{"formula": "CaAs₂O₆", "sg": "P3̄1m, no. 162", "xc": "DFT-r2SCAN", "remark": "without LO-TO splitting", "top optical phonon [cm-1]": 762}
{"formula": "MgCdHgS3", "sg": "Cm", "xc": "PET-MAD-S 1.6+D3(BJ) (machine-learned potential)", "remark": "without LO-TO splitting", "top optical phonon [cm-1]": 355}
{"formula": "Sc₃NiAl₅", "sg": "P6̄2m, no. 189", "xc": "DFT-PBEsol", "remark": "without LO-TO splitting", "top optical phonon [cm-1]": 371}
{"formula": "Tl₃In₂Cl₂Br₃", "sg": "Cm, no. 8", "case": "+2.4% biaxial (001) strain at constant perpendicular cell length", "xc": "DFT-HSE06", "computed smallest direct gap [eV]": 2.721, "energy relative to the unstrained cell [meV/atom]": 4.815, "mean in-plane stress, positive in tension [GPa]": 0.820}
{"formula": "half-Heusler LiCdSb", "xc": "vdW-DF3-opt2", "energy of formation [eV/atom]": -0.39}
{"formula": "TiMoCu", "sg": "P4/nmm, no. 129", "xc": "DFT-PBEsol", "resistivity times mean free path, ρλ (in the basal plane) [10⁻¹⁶ Ω m²]": 9.861, "resistivity times mean free path, ρλ (along c) [10⁻¹⁶ Ω m²]": 15.13, "Poisson's ratio (Hill average)": 0.302, "longitudinal speed of sound in a polycrystal [km/s]": 6.113, "transverse speed of sound in a polycrystal [km/s]": 3.257, "elastic Debye temperature [K]": 447.5}
{"formula": "SrAsH", "sg": "R3m", "xc": "DFT-PBEsol", "hole mass (harmonic mean over directions) [m_e]": 0.231, "shear modulus (Hill average) [GPa]": 22.04, "Young's modulus (Hill average) [GPa]": 55.18, "elastic constant C11 [GPa]": 68.71, "elastic constant C12 [GPa]": 24.44}
{"formula": "Cs₂YLuS₄", "sg": "P3̄m1, no. 164", "case": "same cell size and shape as Cs₂LaLuS₄", "xc": "HSE12", "computed band gap [eV]": 3.58}
{"formula": "CdZn3Se2Te2", "sg": "Pm", "case": "-2.4% biaxial strain in the (010) plane", "xc": "DFT-HSE06", "computed smallest direct gap [eV]": 1.520, "energy relative to the unstrained cell [meV/atom]": 9.573, "mean in-plane stress, positive in tension [GPa]": -2.341}
{"formula": "SrTiO₃", "sg": "R3̄, no. 148", "xc": "DFT-PBEsol", "computed band gap [eV]": 3.72, "measured": "SrTiO3 (perovskite): band gap = 3.2 eV (indirect, approximate)"}
{"formula": "Ni₂CuGa₃", "sg": "P3̄m1, no. 164", "case": "same cell size and shape as Ni₂CuAl₃", "xc": "SCAN", "density of states within about 0.2 eV of the Fermi level [states/eV per atom]": 0.277}
{"formula": "Zn3Se2Te", "sg": "P3m1", "xc": "PBEsol+U+D4", "elastic constant C13 [GPa]": 37.58, "elastic constant C33 [GPa]": 111.2, "elastic constant C44 [GPa]": 22.96, "Poisson's ratio (Hill average)": 0.311, "longitudinal speed of sound in a polycrystal [km/s]": 4.164, "transverse speed of sound in a polycrystal [km/s]": 2.180}
{"formula": "ordered Ta₁.₅Nb₀.₅Ni", "sg": "Fmm2, no. 42", "xc": "OFR2", "energy of formation [eV/atom]": -0.23}
{"formula": "Hf4RhCd", "sg": "P4/mmm", "xc": "PET-MAD-S 1.6 (machine-learned potential)", "elastic constant C44 [GPa]": 80.73, "Poisson's ratio (Hill average)": 0.314, "longitudinal speed of sound in a polycrystal [km/s]": 3.737, "transverse speed of sound in a polycrystal [km/s]": 1.946, "elastic Debye temperature [K]": 238.3}
{"formula": "Ba₃MoS₆", "sg": "C2/m, no. 12", "xc": "DFT-r2SCAN", "remark": "doubtful: the gap is so narrow that the bands may be inverted", "mean electron mass [m_e]": 0.47}
{"formula": "Mg₃In₂O₆", "sg": "R3m, no. 160", "xc": "DFT-r2SCAN", "mean electron mass [m_e]": 0.35}